Calculated properties

SiH4 adsorbed on the Si-terminated (111) face of C54-type TiSi2 after preadsorption of 10.3 Cl atoms per nm², A = 1.36 nm² by RPBE//rev-vdW-DF2 (remark: the same calculation in rev-vdW-DF2 missed its lab check on clean surfaces; the surface itself rearranges; the layer rearranges into a lower form than its reference; the layer has a lower arrangement that the search missed; may include a further rebuilding of the surface) => adsorption energy (negative if bound) 0.13 eV
Rh(EtCp)(chd) adsorbed on Rh(211) precovered with 7.3 CO per nm², 1.78 nm² cell, chd: 1,3-cyclohexadiene by rev-vdW-DF2 (remark: this method missed its lab check on clean surfaces) => adsorption energy (negative if bound) -2.71 eV
H2O adsorbed on Ru(0001) precovered with 6.9 CH3 per nm², 1.02 nm² cell by RPBE//rev-vdW-DF2 (remark: the same calculation in rev-vdW-DF2 missed its lab check on clean surfaces) => adsorption energy (negative if bound) 0.16 eV, change in adsorption energy from the clean surface (positive if weaker) 0.33 eV
SiHMe3 adsorbed on fluorinated wurtzite ZnO(10-10), with 11.9 F per nm², coverage 0.75 per nm², intact by HSE06-D3//r²SCAN+rVV10 (remark: not checked against measurements; the surface is metastable, as it has a lower form) => adsorption energy (negative if bound) -0.68 eV
Mo((CH3)3CN)2(N(CH3)2)2 adsorbed on Mo(110) precovered with 9.1 CO per nm², 1.75 nm² cell by RPBE//rev-vdW-DF2 (remark: the same calculation in rev-vdW-DF2 missed its lab check on clean surfaces) => adsorption energy (negative if bound) 1.94 eV
NiCp(NO) adsorbed on Si-terminated NiSi2(111) precovered with 7.8 Cl per nm², A = 1.15 nm² by optB88-vdW//rev-vdW-DF2 (remark: the same calculation in rev-vdW-DF2 missed its lab check on clean surfaces; an adsorbed state may be short-lived) => adsorption energy (negative if bound) -0.46 eV
Si(OEt)4 adsorbed on α-cristobalite SiO2(101) with 4.9 F per nm², molecular adsorption, coverage 0.61 nm⁻² by r²SCAN+rVV10 (remark: not checked against measurements) => adsorption energy (negative if bound) -0.73 eV
InMe3 adsorbed on GaN(10-10), with one NH2 on each top Ga and one H on each top N, molecular adsorption, coverage 1.01 nm⁻² by ωB97M-V//r²SCAN+rVV10 (remark: not checked against measurements) => adsorption energy (negative if bound) -1.14 eV
Al(CH3CH(CH2)CH3)3 adsorbed on Al/Ni-terminated NiAl(110) precovered with 1.8 dmap per nm², 1.64 nm² cell, dmap: 1-dimethylamino-2-propoxide by optB88-vdW//rev-vdW-DF2 (remark: the same calculation in rev-vdW-DF2 missed its lab check on clean surfaces) => adsorption energy (negative if bound) -0.99 eV
Ir(CH2CHCH2)3 on the (111) surface of iridium precovered with 5.0 CH3C species per nm², A = 1.61 nm² by RPBE//rev-vdW-DF2 (remark: the same calculation in rev-vdW-DF2 missed its lab check on clean surfaces) => adsorption energy (negative if bound) 1.52 eV
CoCp(CO)2 adsorbed on hydroxylated monoclinic HfO2(001), with 7.6 bridging OH per nm², molecular adsorption, coverage 0.95 nm⁻² by HSE06-D3//r²SCAN+rVV10 (remark: not checked against measurements) => adsorption energy (negative if bound) -0.87 eV
HNEtMe adsorbed on Si(111), with one H on each top Si atom, molecular adsorption, coverage 0.87 nm⁻² by HSE06-D3//r²SCAN+rVV10 (remark: not checked against measurements) => adsorption energy (negative if bound) -0.33 eV
C2H4 on the 2×1 Ge(100) surface, each dimer half OH- and half H-terminated, with the OH ends all on one side of the row, molecular adsorption, coverage 0.78 nm⁻² by r²SCAN+rVV10 (remark: not checked against measurements; at best metastable, as a reacted form is lower in r2SCAN+rVV10) => adsorption energy (negative if bound) -0.33 eV